Calculated properties

dissociation of hexafluoroacetylacetonate from ZrCl3(hfac) in the gas phase, hfac: hexafluoroacetylacetonato by B2GP-PLYP-D3(BJ)//ωB97X-D3(BJ) (remark: not checked against measurements) -> bond dissociation energy (BDE) at 0 K 5.37 eV
gaseous pyrrole, C atom (bonded to H, N and C; one of 2 alike), isolated molecule by CCSD(T) with a fixed core hole on r2SCAN+rVV10 geometries -> C 1s binding energy shift relative to C bonded to 4 H in gas-phase CH4 -0.05 eV
amorphous In-Ga-Zn oxide (In:Ga:Zn = 1:1:2), 11 non-hydroxyl O atoms (those within 4 Å of the defect) at interstitial H (charge +1; as a hydroxyl; nearest metals In at 2.7 Å, In at 2.8 Å, Zn at 2.9 Å, Zn at 2.9 Å and Ga at 3.1 Å) by r²SCAN (remark: not checked against measurements; a learned potential made the glass; without the cell's charged background, about 0.2 eV higher per unit of positive charge) -> mean initial-state ΔEB(O 1s) relative to the same atoms with no defect -0.04 eV
h-BN in P63/mmc, B on N's site next to Mg on B's site, at the measured lattice, charge 0, spin 1/2, about C1 symmetry by DD-PBE0 on HSE06 geometries -> net unpaired spin on all boron atoms combined 0.71 electrons, net unpaired spin on all magnesium atoms combined 0.07 electrons, net unpaired spin on all nitrogen atoms combined 0.21 electrons
β-Si3N4 (0001) facet functionalized with OH at 6.0/nm² and NH at 6.0/nm², C atom (in C12H33HfN4; bonded to 3 H and C; one of 4 alike) of reacted Hf(NEtMe)4 (turned into C12H33HfN4 (with H from the slab, on O)), surface concentration Γ = 0.67 nm⁻² by r2SCAN+rVV10 (remark: the surface is metastable, as it has a lower form; other products may be lower) -> C-H bond distance 1.09 Å, d(C–C) 1.53 Å, height along the surface normal, measured from the adsorbate-free slab's topmost heavy atom 5.9 Å
a-In-Zn-O (cation ratio In:Zn = 2:1), O atom (bonded to 3 In and 1 Zn at 2.07 to 2.20 Å), no defects, quench #3 by r²SCAN (remark: such values missed their lab check; a learned potential made the glass) -> nuclear quadrupole coupling constant C_Q of ¹⁷O -2.74 MHz, quadrupolar asymmetry parameter ηQ 0.89
monolayer GaInSe3 in the α-In2Se3 structure with atomic sequence Se–Ga–Se–In–Se from bottom to top, initialized polar with the tetrahedrally coordinated metal underneath the octahedrally coordinated one, then relaxed by HSE06 on r2SCAN+rVV10 geometries (remark: not checked against measurements) -> vacuum-aligned VBM (top-side vacuum, at fractional distance 0.17 from Γ to M) -6.772 eV, conduction band minimum at Γ relative to the top vacuum level -5.558 eV
Si52N56H16 supercell representing Si-rich amorphous SiN:H with 13 at% H, reaction Si-H + H2 → Si-H + H2 of one molecule with one Si-H bond, at one 1.48 Å bond picked for a low product, with the attacked Si bonded to 2 H and 2 N, and the leaving H to 1 Si, at the transition state by r2SCAN+rVV10 (remark: the glass is a bond-switching model; other bonds change too) -> imaginary frequency (rest of the glass fixed) 1275 cm^-1, internuclear distance r between the attacked silicon and the leaving hydrogen 1.75 Å, distance of the molecule's attacking hydrogen atom from the attacked silicon atom 1.79 Å, distance between the attacking H of the molecule and the transferred H 1.02 Å, r(H···H) between the transferring and leaving atoms 1.07 Å
cubic MgZn3Se4 in P-43m, substitutional Gd on the Zn site, alloy with ordered site occupancies by DD-RSH-CAM + a hydrogenic model with r2SCAN's band mass (remark: this method missed its lab check; 4f levels left out) -> ε(+1/0) − Ev 3.34 eV, Ec − ε(+1/0) 0.03 eV
adsorbed CHC on Ir(100) by rev-vdW-DF2 (remark: this method missed its lab check) -> E_form using CH4 gas and H2 gas as references 1.64 eV
splitting of chemisorbed CHCHN into adsorbed C2H2 and a nitrogen adatom on Al-terminated Ni2Al3(10-11) by optB88-vdW//rev-vdW-DF2 (remark: the same calculation in rev-vdW-DF2 missed its lab check; the surface itself rearranges; a much lower path may exist) -> activation barrier relative to the adsorbed reactant 1.20 eV
a-Ga-Zn-O (cation ratio Ga:Zn = 1:2), O atom (neighbours Ga at 1.89 Å (which has 3 O), Ga at 1.89 Å (5 O), Zn at 1.96 Å (4 O); 3.18 Å from the defect) at an O vacancy (charge 0; the missing O was bonded to 2 Ga and 1 Zn; nearest metals Zn at 1.5 Å, Ga at 1.9 Å, Ga at 2.4 Å, Ga at 2.9 Å and Zn at 3.2 Å), broadened by 1 eV, energy scale aligned to the experimental peak of ZnO by r2SCAN with a full core hole (remark: such values missed their lab check; a learned potential made the glass; includes a lasting rearrangement of the glass) -> rising-edge energy at 0.25 Mb in the O K-edge absorption spectrum 532.14 eV, spectral centroid Ec of the oxygen K-edge absorption in the range 528 to 548 eV 538.70 eV, photon energy of the 1st of 3 absorption maxima at the oxygen K edge 534.7 eV, energy of the 2nd of 3 peaks in the O K-edge XANES 537.0 eV, O K-edge absorption peak energy (3rd of 3 peaks) 544.1 eV
a-Ta2O5 surface with OH coverage of 4.7 nm⁻², etch step *Ta + *OH + HI(g) → *Ta-I + H2O(g) (HI turning OH into H2O), site Ta initially bonded to O at 1.86, 1.90, 1.93, 1.97, 2.16 and 2.17 Å, 1.27 nm² cell by HSE06-D3(BJ)//r2SCAN+rVV10 (remark: not checked against measurements; a better way to the gas may need less; one patch of a glass that a learned potential made; the surface is metastable, as it has a lower form) -> desorption energy of the gas-phase product 0.14 eV
calcium interstitial in amorphous TiO2, EF at midgap by r2SCAN+rVV10 on r2SCAN geometries (remark: not checked against measurements; a learned potential made the glass) -> energetically favored charge state 2 e
clean Cu(111), Cl atom (bonded to Al; Cl-Al 2.18 Å) of intact adsorbed Al2Cl6, surface concentration Γ = 1.14 nm⁻² by r2SCAN+rVV10 (remark: partly dissociated, with a bond stretched by over 18%; at best metastable, as a reacted form is lower) -> height along the surface normal, measured from the adsorbate-free slab's topmost heavy atom 2.8 Å
ZrO2:La (Pca2₁, 6.25% cation-site substitution, 1.56% of O sites vacant for charge balance), biaxially strained (+2%) (111) film, single Zr30La2O63 SQS, coherent polarization reversal, O-crossing path through Pbcm (cation planes traversed) by HSE06 on r2SCAN+rVV10 geometries (remark: not checked against measurements) -> ferroelectric switching barrier 162.1 meV per formula unit
amorphous Al2O3 on monolayer MoS2, S atom (bonded to 3 Mo at 2.39 Å; 3.1 Å from the defect's centre; 1.5 Å into the monolayer MoS2 from the interface) at an O dangling bond (backed by two Al) (charge -1; 1.1 Å into the amorphous Al2O3 from the interface) in a stack by HSE06 on HSE06+D3(BJ) geometries (remark: one small model of the interface; includes a wider rearrangement of the stack) -> net charge on S from ground-state IAO population analysis -0.12 e
cubic MgO (magnesium monoxide) in Fm-3m, Ga-vacancy pair (Ga_Mg–V_Mg), charge 0, spin 1/2, about Cs symmetry, nucleus: Mg with 6 O at 2.01 to 2.23 Å, 2.23 Å from the atom with the most spin by r2SCAN on HSE06 geometries (remark: HSE06, which gave the structure, may spread the hole too far) -> CQ(²⁵Mg) 4.09 MHz, Voronoi spin population of the atom 0.005 electrons
reaction Ni(CH2CHCH2)2* → Ni(CH2CHCH2)* + CH2CHCH2* on Ni-terminated δ-Ni2Si(100) (axes b < a < c) precovered with 6.7 CH3 per nm², supercell area of 1.05 nm² by rev-vdW-DF2 (remark: the layer rearranges into a higher form than its reference, and a lower one may exist; DFT didn't follow the whole path) -> breaking Ni-C bond distance at the TS 3.00 Å, transition-state imaginary-mode wavenumber with immobile slab atoms, sign dropped 34 cm^-1, net Bader charge of the adsorbate at the transition state 0.12 e, ZPE correction to Ea,fwd 0.02 eV
amorphous-phase HfSiO4, reaction Hf-O + HBr → Hf-Br + H-O of one molecule with one Hf-O bond, reaction at one typical 2.11 Å bond, where the attacked Hf has 6 O ligands and the departing O binds 1 Si and 2 Hf at 92° and 135° to that bond by r2SCAN on r2SCAN+rVV10 geometries (remark: barely checked against measurements; a learned potential made the glass; probably about 0.2 eV too low, to judge by coupled cluster on molecules; the search is unsure in glasses with a metal; next to no barrier is left with zero-point energy; the attacked bond doesn't fully break) -> activation energy Ea from the lowest-energy pre-reaction state at the bond 0.04 eV
halite-structure MgO with 2 Al plus 2 Li on the Mg sublattice, 16 formula units per cell, lowest-energy configuration found, relaxed to zero stress, space group P4/mmm by r2SCAN+rVV10 (remark: not checked against measurements) -> O character of the VBM 0.97, O weight at the conduction band minimum (CBM) 0.50, Mg weight at the conduction band minimum (CBM) 0.34, Al weight at the conduction band minimum (CBM) 0.10, Li weight at the conduction band minimum (CBM) 0.07
a-In-Ga-O (cation ratio In:Ga = 1:5), O atom (bonded to 3 Ga; 2.55 Å from the defect) at interstitial H (charge -1; as H on metal; nearest metals Ga at 1.6 Å, Ga at 1.7 Å, Ga at 2.7 Å, Ga at 3.1 Å and Ga at 3.1 Å) by r²SCAN (remark: not checked against measurements; a learned potential made the glass; usually not the lowest form at this charge; without the cell's charged background, about 0.2 eV higher per unit of positive charge; with the core hole its sign may differ) -> ΔEB(O 1s, initial state) with respect to the pristine-film O average -0.39 eV, initial-state O 1s core-level binding energy shift relative to the same atom in the defect-free structure -0.26 eV
a-InGaZnO (In:Ga:Zn = 1:3:2), Zn atom (bonded to 5 O; 3.74 Å from the defect) at interstitial H (charge -1; as a hydroxyl; nearest metals Ga at 2.5 Å, Zn at 2.5 Å, Zn at 2.6 Å, Ga at 2.7 Å and In at 2.9 Å) by LAK on r2SCAN geometries (remark: such values missed their lab check; a learned potential made the glass; metals trap two of the electrons, and in HSE06 such forms are almost never as stable as charge +1; includes a lasting rearrangement of the glass) -> ⁶⁷Zn quadrupole coupling C_Q (eQV_zz/h) -23.8 MHz
the aqueous equilibrium [VO(C2HO4)(OH)(H2O)2]⁺ + C2H2O4 ⇌ [VO(C2HO4)(C2H2O4)(OH)(H2O)2]⁺, ligand, in any protonation state: oxalate by PBE0-D3(BJ)/SMD//B3LYP-D4 with 12 explicit outer waters (remark: not checked against measurements, and ωB97M-V/SMD's mean absolute error on binding constants is 2.5 log units; a species often fell apart among outer waters) -> log Keq at 25 °C -2.1
aqueous-phase complexation reaction Hf(OH)4(H2O)2 + C5H2F6O2 ⇌ Hf(C5HF6O2)(OH)3(H2O) + 2 H2O, ligand, in any protonation state: hexafluoroacetylacetonate by r2SCAN-D4/SMD//B3LYP-D4 with 12 explicit outer waters (remark: not checked against measurements, and ωB97M-V/SMD's mean absolute error on binding constants is 2.5 log units) -> log Keq at 25 °C 10.5
aqueous reaction Si(OH)3-NHSiH3 + HF2⁻ (Si–N scission, SiN_x cluster model), 4 added explicit waters, c(etchant) = 1 mol/L, along the associative path by PBE0-D3(BJ)/SMD//B3LYP-D4 (remark: this method missed its lab check; the change with temperature is unreliable; ωB97M-V's Si-N barriers are far below those from measured etch rates) -> log10 of the Eyring rate constant per bond (s⁻¹) at 80 °C and 1 M etchant 4.3
monoclinic ZrO2 in P21/c, Cr on Zr's site, charge -1, spin 3/2, about C1 symmetry, nucleus: Cr with 6 O at 1.93 to 2.23 Å, part of the defect and with the most spin by PBEsol on HSE06 geometries -> Voronoi spin population of the atom 2.805 electrons
orthorhombic RhSi (rhodium monosilicide) in Pnma, V_Si–C complex, C adjacent to 5 Rh by r²SCAN -> q_Bader(C) -0.57 e, carbon atomic volume V from Bader partitioning 9.7 Å3
a-Ga-Zn-O (cation ratio Ga:Zn = 1:1), Ga atom (neighbours O at 1.84, 1.89 and 1.90 Å; H at 1.55 Å; nearest metal Ga at 2.90 Å; 1.55 Å from the defect) at an O vacancy holding one H (charge +1; as H on metal; the missing O was bonded to 3 Ga; nearest metals Ga at 1.9 Å, Ga at 2.4 Å, Ga at 2.8 Å, Zn at 2.9 Å and Zn at 3.4 Å) by LAK ΔSCF on r2SCAN geometries (remark: not checked against measurements; a learned potential made the glass; without the cell's charged background, about 0.2 eV higher per unit of positive charge) -> core-electron binding energy shift ΔCEBE of Ga 2p from the Ga mean in the defect-free film -0.18 eV
near-interface O vacancy in a-SiO2/β-Ga2O3(010), β-Ga2O3 side of interface 1, 2.4 Å deep, site bound to 4 Ga atoms by HSE (remark: one site in one model) -> total spin magnetisation in charge state 0 0.00 μ_B, shortest Ga–Ga internuclear distance across the vacancy with defect charge q = 0 2.69 Å
a-InGaZnO (In:Ga:Zn = 2:1:2), O atom (neighbours Zn at 2.01 Å (which has 4 O), In at 2.07 Å (4 O), In at 2.23 Å (6 O), In at 2.30 Å (6 O); 3.77 Å from the defect) at an O vacancy holding one H (charge -1; as H on metal; the missing O was bonded to 2 In and 1 Ga; nearest metals Ga at 1.6 Å, In at 1.6 Å, In at 2.8 Å, Ga at 3.2 Å and Zn at 3.5 Å) by r²SCAN (remark: such values missed their lab check; a learned potential made the glass; it may ionize in a larger cell; metals trap two of the electrons, and in HSE06 such forms are almost never as stable as charge +1) -> nuclear quadrupole coupling constant C_Q of ¹⁷O 2.11 MHz, quadrupolar asymmetry parameter ηQ 0.52
the reaction AlI3* → AlI2* + I* on Al-terminated θ-CuAl2(001) precovered with 15.7 Al per nm², 1.46 nm² cell by harmonic transition-state theory on optB88-vdW//rev-vdW-DF2 (remark: the same calculation in rev-vdW-DF2 missed its lab check on clean surfaces' barriers; may be too fast, as any rise to the separated fragments isn't counted) -> log10 of the reactive sticking probability at 300 °C 0.0